Compound  Symmetry  Method  Result
monoclinic Rb2CdThO4  #10  r2SCAN shifted to the HSE06 gap  RI (long-wavelength limit) 1.89; clamped-ion dielectric permittivity ε(∞) 3.56; index of refraction at 589 nm 1.93; Δn(λ → ∞) 0.082; birefringence at a wavelength of 589 nm 0.090; Abbe no. 33
Nb3Rh2Pd  P4/mmm  DFT (r2SCAN)  absorptive part of the interband relative permittivity at 0.5 eV 86; absorptive part of the interband relative permittivity at 0.75 eV 45; absorptive part of the interband relative permittivity at 1 eV 37; absorptive part of the interband relative permittivity at 1.25 eV 33; absorptive part of the interband relative permittivity at 1.5 eV 34; absorptive part of the interband relative permittivity at 2 eV 31
SrZn2In2  I4/mmm  DFT (r2SCAN)  absorptive part of the interband relative permittivity at 3 eV 15; absorptive part of the interband relative permittivity at 5 eV 3.7
orthorhombic BaSr2MnSe4  #63  r2SCAN+rVV10  formation energy from the elements -2.00 eV per atom
beta-BiB3O6  #14  DFT (r2SCAN)  O 2p PDOS per atom integrated over occupied states 4.9; barycentre of the filled part of the O 2p band referenced to the valence band edge Ev -3.31 eV
orthorhombic Ru6Ga5Ge  #65  DFT (r2SCAN)  zz component of the Ge electric-field-gradient tensor in its principal axis system -0.27 ×10²¹ V/m²; asymmetry parameter of the electric field gradient at Ge 0.43; modulus of the germanium nuclear quadrupole coupling e²Qq/h 1.27 MHz; highest Ge NQR frequency 0.208 MHz
hexagonal ZrPd2Zn3  #191  DFT (r2SCAN)  minimum Zn–Zn interatomic distance 2.52 Å; dNN(Pd–Zn) 2.60 Å; dNN(Zr–Pd) 2.91 Å
cubic V6IrSb  #200  DFT (r2SCAN)  minimum V–V interatomic distance 2.33 Å; dNN(V–Ir) 2.68 Å; dNN(V–Sb) 2.73 Å
rhombohedral La2NS  #166  DFT (r2SCAN)  absorptive part of the interband relative permittivity at 3 eV 3.5; absorptive part of the interband relative permittivity at 5 eV 8.5
monoclinic KGe(CO3)(PO4)  #4  r2SCAN shifted to the HSE06 gap  index of refraction along b at a wavelength of 589 nm 1.55; RI at 589 nm (vibration direction 12° from a) 1.60; n(589 nm) at 21° from c 1.66
tetragonal Y2AgZn7  #115  DFT (r2SCAN)  CIE 1976 lightness 82; CIE 1976 a* coordinate 6; b* 18; CIE 1976 a,b chroma 19
monoclinic BaY5Bi6  #12  r2SCAN+rVV10  Ba 5p PDOS per atom integrated over occupied states 6.0; normalized first moment of the occupied Ba 5p projected density of states about EF -12.98 eV; Y 4d PDOS per atom integrated over occupied states 1.9; Bi 6s PDOS per atom integrated over occupied states 1.7; normalized first moment of the occupied Bi 6s projected density of states about EF -10.11 eV; Bi 6p PDOS per atom integrated over occupied states 4.0